Simulation summary

## Co2Mg5Y4 [P2/m]
r2SCAN results
ρλ product along the least favorable axis: 45.9 ×10⁻¹⁶ Ω m²

## Rb2Sc2HfS6 [C2/m]
r²SCAN+rVV10 results
absolute value of the nuclear quadrupole coupling constant of scandium: 0.894 MHz
max. NQR freq. (Sc): 0.186 MHz
principal component of the electric field gradient at the hafnium site: 1.29 ×10²¹ V/m²
ηQ(Hf): 0.78
absolute value of the nuclear quadrupole coupling constant of hafnium: 105 MHz
max. NQR freq. (Hf): 21.1 MHz

## TiHfSc [P-6m2]
r2SCAN results
on-site magnetic moment m_Sc: -0.05 μ_B
on-site magnetic moment m_Hf: -0.08 μ_B
on-site magnetic moment m_Ti: 0.59 μ_B

## SrCuS2 [P4/nmm]
r2SCAN results
DOS at the Fermi level: 0.31 per eV per atom

## CoAuTe4 [P2/m]
r²SCAN+rVV10 results
DOS at the Fermi level: 0.25 per eV per atom

## Mo2AmSi2C [P4/mmm]
r2SCAN results
calculated band gap: 0.00 eV

## HfTiSbP [P-6m2]
r2SCAN results
elastic constant C11: 194 GPa
elastic constant C12: 74.3 GPa
elastic constant C13: 91.3 GPa
elastic constant C33: 210 GPa
elastic constant C44: 116 GPa

## In4La3Ge [I4/mcm]
r2SCAN results
remark: elastically unstable
ρ: 6.87 g/cc

## Ga2ZnNiSr2 [Ibam]
r2SCAN results
3d-projected electron count per Ni site in the occupied bands: 8.9
occupied Ni 3d band center relative to the Fermi level: -1.63 eV
3d-projected electron count per Zn site in the occupied bands: 10
occupied Zn 3d band center relative to the Fermi level: -7.44 eV
4s-projected electron count per Ga site in the occupied bands: 1.6
occupied Ga 4s band center relative to the Fermi level: -6.21 eV

## NbTi5O12 [C2/m]
HSE06 results
highest Ti on-site moment magnitude within atom-centered spheres: 0.20 μ_B
highest Nb on-site moment magnitude within atom-centered spheres: 0.10 μ_B

## Ag3CaBa2Sb4 [P-4m2]
r²SCAN+rVV10 results
5p-projected electron count per Ba site in the occupied bands: 6.0
occupied Ba 5p band center relative to the Fermi level: -14.06 eV
4d-projected electron count per Ag site in the occupied bands: 9.9
occupied Ag 4d band center relative to the Fermi level: -4.98 eV
5s-projected electron count per Sb site in the occupied bands: 1.8
occupied Sb 5s band center relative to the Fermi level: -9.27 eV

## Ga3MgY4 [P4/mmm]
r2SCAN results
mean imaginary part of the interband dielectric function from 800 to 2500 nm: 24

## Zn6RhY2 [P-3m1]
r2SCAN results
mean atomic volume: 17.4 Å³ per atom

## BaPtO3 (barium platinate) [P6_3mc]
r²SCAN shifted to the HSE06 gap results
direct absorption onset at α = 1 μm⁻¹: 4.12 eV
calculated offset of the absorption onset above the band gap: 0.39 eV
direct absorption onset at α = 10 μm⁻¹: 4.52 eV
direct absorption coefficient at 589 nm: 0.00 per μm
ideal solar cell efficiency for a 0.5 μm thick absorber with direct absorption only: 0.0 %

## ZnPt5Nb [P4/mmm]
r2SCAN results
4d-projected electron count per Nb site in the occupied bands: 4.0
occupied Nb 4d band center relative to the Fermi level: -3.72 eV
5d-projected electron count per Pt site in the occupied bands: 9.0
occupied Pt 5d band center relative to the Fermi level: -3.39 eV
3d-projected electron count per Zn site in the occupied bands: 9.9
occupied Zn 3d band center relative to the Fermi level: -6.94 eV

## C5H4CoNO3P [P2_1/c]
r²SCAN+rVV10 results
Curie–Weiss temperature: -4.8 K